First-principles data

SOGGA run on LaZn4In (Cmmm), on the lattice of LaCu4In finished: N(E) within ~0.2 eV of EF = 0.269 states/eV per atom
MN15-L run on TaRu2Sb (P4/mmm, no. 123), constrained to the HfRu2Sb lattice finished: N(E) within ~0.2 eV of EF = 1.072 states/eV per atom, Fermi velocity averaged over the Fermi surface = 3.237 10⁵ m/s
DFT-PBEsol run on L12 ZrPt3, (001)-plane biaxial strain: -1.5% finished: N(E) within ~0.2 eV of EF = 0.136 states/eV per atom, strain energy per atom = 8.999 meV/atom, mean in-plane normal stress in the tension-positive convention = -6.244 GPa
r²SCAN-L run on HfNiP (P-6m2), -1.2% biaxial strain in the (0001) plane finished: N(E) within ~0.2 eV of EF = 0.532 states/eV per atom, Fermi velocity averaged over the Fermi surface = 4.267 10⁵ m/s, strain energy per atom = 5.512 meV/atom, mean in-plane normal stress in the tension-positive convention = -4.954 GPa
DFT-PBEsol run on BaAl2AgSi (I4mm) finished: N(E) within ~0.2 eV of EF = 0.299 states/eV per atom, modulus of rigidity (Hill average) = 39.90 GPa, E_VRH = 99.91 GPa, elastic stiffness coefficient c11 = 99.23 GPa, elastic stiffness coefficient c12 = 52.41 GPa, elastic stiffness coefficient c13 = 49.14 GPa
LAK run on Fr2CsAuF6 (Fm-3m) finished: N(E) within ~0.2 eV of EF = 0.964 states/eV per atom
DFT-PBEsol run on Sc4SnO2Se (P-6m2, no. 187) finished: N(E) within ~0.2 eV of EF = 0.397 states/eV per atom, modulus of rigidity (Hill average) = 73.80 GPa, E_VRH = 183.5 GPa, elastic stiffness coefficient c11 = 202.0 GPa, elastic stiffness coefficient c12 = 71.25 GPa, elastic stiffness coefficient c13 = 76.67 GPa
DFT (LDA) run on KRuO3 (P21/m, no. 11) finished: N(E) within ~0.2 eV of EF = 0.688 states/eV per atom, highest spin magnetic moment among all atomic sites = 0.000 Bohr magnetons
AM05 run on Ta5W3 (Cmmm, no. 65) finished: N(E) within ~0.2 eV of EF = 0.880 states/eV per atom
optB88-vdW run on Sc2Si (P-62m), on the lattice of Ti2Si finished: N(E) within ~0.2 eV of EF = 1.142 states/eV per atom
DFT (LDA) run on CuNi3Al4 (Cmmm, no. 65) finished: N(E) within ~0.2 eV of EF = 0.304 states/eV per atom
TM run on HfNbN2 (Pmm2) finished: N(E) within ~0.2 eV of EF = 0.551 states/eV per atom, Fermi velocity averaged over the Fermi surface = 3.293 10⁵ m/s
vdW-DF2 run on Sr4Ag (Pm-3m, no. 221) (remark: doubtful) finished: N(E) within ~0.2 eV of EF = 0.822 states/eV per atom
hybrid DFT (HSE06) run on RuCuZn (P4/nmm, no. 129) finished: N(E) within ~0.2 eV of EF = 0.369 states/eV per atom
DFT-PBEsol run on TaAg3Zn2 (P4/mmm) finished: N(E) within ~0.2 eV of EF = 0.399 states/eV per atom, modulus of rigidity (Hill average) = 38.44 GPa, E_VRH = 105.2 GPa, elastic stiffness coefficient c11 = 186.8 GPa, elastic stiffness coefficient c12 = 102.9 GPa, elastic stiffness coefficient c13 = 118.3 GPa
DFT (r2SCAN) run on TaNb (Cmmm, no. 65) finished: N(E) within ~0.2 eV of EF = 1.361 states/eV per atom, Fermi velocity averaged over the Fermi surface = 5.506 10⁵ m/s, modulus of rigidity (Hill average) = 49.17 GPa, E_VRH = 135.7 GPa, ν (Hill average) = 0.380, polycrystalline P-wave velocity = 4.493 km/s
SCAN+rVV10 run on TiIrRhIn (I-4m2, no. 119), (001)-plane biaxial strain: -0.5% finished: N(E) within ~0.2 eV of EF = 0.270 states/eV per atom, Fermi velocity averaged over the Fermi surface = 7.023 10⁵ m/s, strain energy per atom = 0.977 meV/atom, mean in-plane normal stress in the tension-positive convention = -1.515 GPa
DFT (LDA) run on Ni3Sn (P63/mmc), -1.2% uniaxial strain along [1-100] finished: N(E) within ~0.2 eV of EF = 0.593 states/eV per atom
OFR2 run on Pt3Pd3Ge2Si (Amm2, no. 38) finished: N(E) within ~0.2 eV of EF = 0.259 states/eV per atom
HSEsol+SOC run on Rh3Al (Pm-3m), on the lattice of Rh3Ga finished: N(E) within ~0.2 eV of EF = 0.544 states/eV per atom, Fermi velocity averaged over the Fermi surface = 4.826 10⁵ m/s
optB88-vdW run on NbW2S4 (C2/m, no. 12) finished: N(E) within ~0.2 eV of EF = 0.481 states/eV per atom
DFT (r2SCAN) run on NiSiGe (F-43m), on the lattice of NiAlGe finished: N(E) within ~0.2 eV of EF = 0.312 states/eV per atom, Fermi velocity averaged over the Fermi surface = 7.729 10⁵ m/s, highest spin magnetic moment among all atomic sites = 0.000 Bohr magnetons, direction-averaged Drude plasma frequency = 6.179 eV, ρ0λ averaged over transport directions = 11.47 10⁻¹⁶ Ω m²
DFT (r2SCAN) run on V3Mo5 (P4/mmm, no. 123), under 8 GPa pressure (remark: doubtful: the average over energy may be far from the value at the Fermi level itself, and can even change the other way) finished: N(E) within ~0.2 eV of EF = 0.528 states/eV per atom
sX-LDA run on LaY2Si6 (R-3m, no. 166) finished: N(E) within ~0.2 eV of EF = 0.552 states/eV per atom